{"formula": "MnNi10", "sg": "C2/m, no. 12", "case": "+3.6% uniaxial strain along [010], other dimensions held", "xc": "MEAM (force field)", "energy relative to the unstrained cell [meV/atom]": 10.71, "uniaxial stress, positive in tension [GPa]": 8.365}
{"formula": "PdSe2", "sg": "Pa-3", "case": "+2% uniaxial strain along [010]", "xc": "DFT (PBEsol)", "energy relative to the unstrained cell [meV/atom]": 0.637, "uniaxial stress, positive in tension [GPa]": 0.825}
{"formula": "Ag10AlCd", "sg": "C2/m, no. 12", "case": "-2.25% biaxial strain in the (010) plane", "xc": "r2SCAN meta-GGA", "remark": "doubtful", "energy relative to the unstrained cell [meV/atom]": 8.182}
{"formula": "TaW7", "sg": "P4/mmm, no. 123", "case": "+2% biaxial strain in the (100) plane, other dimensions held", "xc": "EAM (force field)", "energy relative to the unstrained cell [meV/atom]": 25.78, "mean in-plane stress, positive in tension [GPa]": 12.20}
{"formula": "TaW5Mo4", "sg": "P4/mmm, no. 123", "case": "+3% biaxial strain in the (001) plane, other dimensions held", "xc": "DFT (PBEsol)", "energy relative to the unstrained cell [meV/atom]": 55.26, "mean in-plane stress, positive in tension [GPa]": 17.82}
{"formula": "Sr3Sb2O8", "sg": "R-3m, no. 166", "case": "+1% biaxial strain in the (0001) plane", "xc": "DFT (PBEsol)", "energy relative to the unstrained cell [meV/atom]": 0.878, "mean in-plane stress, positive in tension [GPa]": 1.093}
{"formula": "InBi (indium bismuthide)", "sg": "P-6m2, no. 187", "case": "+2% uniaxial strain along [0001]", "xc": "PET-OMAD-S (machine-learned potential)", "remark": "doubtful: it relaxed to a cell whose proportions differ from the given one's by over 8%", "energy relative to the unstrained cell [meV/atom]": 1.276, "uniaxial stress, positive in tension [GPa]": 0.735}
{"formula": "Mg2Pb3Se3S2", "sg": "Imm2, no. 44", "case": "+0.75% uniaxial strain along [100]", "xc": "SevenNet-0 (machine-learned potential)", "energy relative to the unstrained cell [meV/atom]": 0.278, "uniaxial stress, positive in tension [GPa]": 0.469}
{"formula": "NiAs-type palladium monotelluride", "case": "+1.12% shear strain between [0001] and [1-100]", "xc": "PET-MAD-S 1.6 (machine-learned potential)", "energy relative to the unstrained cell [meV/atom]": 0.131, "shear stress [GPa]": 0.146}
{"formula": "nickeline (nickel arsenide)", "case": "-1.5% biaxial strain in the (10-10) plane", "xc": "PET-OMat-S (machine-learned potential)", "energy relative to the unstrained cell [meV/atom]": 3.601, "mean in-plane stress, positive in tension [GPa]": -2.676}
{"formula": "Cs2Mg2KTlTe4", "sg": "Cm, no. 8", "case": "+1.5% shear strain between [100] and [010]", "xc": "r2SCAN meta-GGA", "energy relative to the unstrained cell [meV/atom]": 0.359, "shear stress [GPa]": 0.181}
{"formula": "GaB3N2P2", "case": "sheet, +2% uniaxial strain in its plane, at right angles to a shortest lattice vector, other dimensions held", "xc": "DFT (PBEsol)", "energy relative to the unstrained cell [meV/atom]": 4.718, "uniaxial stress, positive in tension [N/m]": 3.785}
{"formula": "Fe2CoAl2Ga2", "sg": "Fmmm, no. 69", "case": "-3% biaxial strain in the (001) plane", "xc": "PET-OMAD-S (machine-learned potential)", "energy relative to the unstrained cell [meV/atom]": 29.38, "mean in-plane stress, positive in tension [GPa]": -12.98}
{"formula": "TlInCl6", "sg": "C2, no. 5", "case": "-3.6% biaxial strain in the (001) plane", "xc": "rev-vdW-DF2", "energy relative to the unstrained cell [meV/atom]": 12.67, "mean in-plane stress, positive in tension [GPa]": -1.970}
{"formula": "C2N4O4Te3", "sg": "C2/c, no. 15", "case": "-1.2% uniaxial strain along [010]", "xc": "r²SCAN+D3(BJ)", "energy relative to the unstrained cell [meV/atom]": 0.395, "uniaxial stress, positive in tension [GPa]": -0.630}
{"formula": "V4TiC5", "sg": "R-3m", "case": "+2% biaxial strain in the (0001) plane", "xc": "GFN1-xTB (tight binding)", "energy relative to the unstrained cell [meV/atom]": 9.460, "mean in-plane stress, positive in tension [GPa]": 7.844}
{"formula": "RaPtCl6", "sg": "R-3m, no. 166", "case": "+1.5% biaxial strain in the (0001) plane", "xc": "PET-MAD-S 1.6 (machine-learned potential)", "energy relative to the unstrained cell [meV/atom]": 1.052, "mean in-plane stress, positive in tension [GPa]": 0.397}
{"formula": "FePt2Ni", "sg": "P4/mmm, no. 123", "case": "+1.5% biaxial strain in the (001) plane, other dimensions held", "xc": "PET-OMat-S (machine-learned potential)", "energy relative to the unstrained cell [meV/atom]": 7.729, "mean in-plane stress, positive in tension [GPa]": 6.015}
{"formula": "Co3Ni", "sg": "P63/mmc", "case": "-1.6% uniaxial strain along [1-100]", "xc": "MEAM (force field)", "energy relative to the unstrained cell [meV/atom]": 2.472, "uniaxial stress, positive in tension [GPa]": -4.519}
{"formula": "open-framework Si (Si24)", "sg": "Cmcm", "case": "+0.8% uniaxial strain along [001]", "xc": "modified Tersoff (force field)", "energy relative to the unstrained cell [meV/atom]": 0.518, "uniaxial stress, positive in tension [GPa]": 0.967}
{"formula": "MgZnSSe", "sg": "R3m, no. 160", "case": "+2% biaxial strain in the (10-10) plane", "xc": "AM05", "energy relative to the unstrained cell [meV/atom]": 5.093, "mean in-plane stress, positive in tension [GPa]": 1.780}
{"formula": "A15 Mo3Si", "sg": "Pm-3n", "case": "+3% biaxial strain in the (001) plane", "xc": "PET-OMAD-S (machine-learned potential)", "energy relative to the unstrained cell [meV/atom]": 41.06, "mean in-plane stress, positive in tension [GPa]": 14.49}
{"formula": "scheelite-type BaWO4", "sg": "I41/a", "case": "-2% biaxial strain in the (100) plane", "xc": "DFT (PBEsol)", "energy relative to the unstrained cell [meV/atom]": 3.531, "mean in-plane stress, positive in tension [GPa]": -1.417}
{"formula": "CoIrPt4Al8", "sg": "C2/m", "case": "-2.4% biaxial strain in the (010) plane", "xc": "PET-OMAD-S (machine-learned potential)", "energy relative to the unstrained cell [meV/atom]": 18.02, "mean in-plane stress, positive in tension [GPa]": -8.436}